the learned potential PET-MAD, at its own relaxed structure and not DFT's predicts that tetragonal KCuClF2 in I4/mcm has a volume in a learned potential, at its own relaxed structure of 16.95 Å³ per atom, a formation energy in a learned potential, at its own relaxed structures of -1.940 eV per atom and an energy above rivals in a learned potential, at its own relaxed structures of 72 meV per atom.

the learned potential PET-MAD, at its own relaxed structure and not DFT's gives Cs2MgGe4 in F-43m a volume in a learned potential, at its own relaxed structure of 32.29 Å³ per atom, a formation energy in a learned potential, at its own relaxed structures of -0.253 eV per atom and an energy above rivals in a learned potential, at its own relaxed structures of 28 meV per atom.

the learned potential PET-MAD, at its own relaxed structure and not DFT's gives monoclinic Li6Cu2MgO6 in C2/m a volume in a learned potential, at its own relaxed structure of 9.83 Å³ per atom, a formation energy in a learned potential, at its own relaxed structures of -1.744 eV per atom and an energy above rivals in a learned potential, at its own relaxed structures of 79 meV per atom.

the learned potential PET-MAD, at its own relaxed structure and not DFT's gives orthorhombic TiBeB in Pnma a volume in a learned potential, at its own relaxed structure of 9.68 Å³ per atom, a formation energy in a learned potential, at its own relaxed structures of -0.569 eV per atom and an energy above rivals in a learned potential, at its own relaxed structures of 118 meV per atom.

the learned potential PET-MAD, at its own relaxed structure and not DFT's predicts that trigonal Na5Zn4Sn2P4 in P-3m1 has a volume in a learned potential, at its own relaxed structure of 21.66 Å³ per atom, a formation energy in a learned potential, at its own relaxed structures of -0.452 eV per atom and an energy above rivals in a learned potential, at its own relaxed structures of 28 meV per atom.

the learned potential PET-MAD, at its own relaxed structure and not DFT's predicts that tetragonal CsCdSb2 in I4/mmm has a volume in a learned potential, at its own relaxed structure of 37.11 Å³ per atom, a formation energy in a learned potential, at its own relaxed structures of -0.337 eV per atom and an energy above rivals in a learned potential, at its own relaxed structures of 75 meV per atom.

the learned potential PET-OMATPES, at its own relaxed structure and not DFT's gives Sr3Ca2Fe3O12 in R3 a volume in a learned potential, at its own relaxed structure of 12.63 Å³ per atom, a formation energy in a learned potential, at its own relaxed structures of -2.339 eV per atom and an energy above rivals in a learned potential, at its own relaxed structures of 3 meV per atom.

the learned potential PET-OMATPES, at its own relaxed structure and not DFT's predicts that tetragonal CrThN2H in P42/mnm has a volume in a learned potential, at its own relaxed structure of 11.45 Å³ per atom, a formation energy in a learned potential, at its own relaxed structures of -1.126 eV per atom and an energy above rivals in a learned potential, at its own relaxed structures of 80 meV per atom.

the learned potential PET-MAD, at its own relaxed structure and not DFT's predicts that hexagonal Hf4AsTe3 in P63/mmc has a volume in a learned potential, at its own relaxed structure of 22.67 Å³ per atom, a formation energy in a learned potential, at its own relaxed structures of -0.838 eV per atom and an energy above rivals in a learned potential, at its own relaxed structures of 97 meV per atom.

the learned potential PET-MAD, at its own relaxed structure and not DFT's predicts that tetragonal TiNbF6 in P4/mbm has a volume in a learned potential, at its own relaxed structure of 15.83 Å³ per atom, a formation energy in a learned potential, at its own relaxed structures of -3.186 eV per atom and an energy above rivals in a learned potential, at its own relaxed structures of 167 meV per atom.

the learned potential PET-OMATPES, at its own relaxed structure and not DFT's predicts that tetragonal Mn6NiBe2Tl in I4/mmm has a volume in a learned potential, at its own relaxed structure of 14.48 Å³ per atom, a formation energy in a learned potential, at its own relaxed structures of -0.060 eV per atom and an energy above rivals in a learned potential, at its own relaxed structures of 99 meV per atom.

the learned potential PET-MAD, at its own relaxed structure and not DFT's gives hexagonal TiCuAs in P63/mmc a volume in a learned potential, at its own relaxed structure of 14.60 Å³ per atom, a formation energy in a learned potential, at its own relaxed structures of -0.438 eV per atom and an energy above rivals in a learned potential, at its own relaxed structures of 279 meV per atom.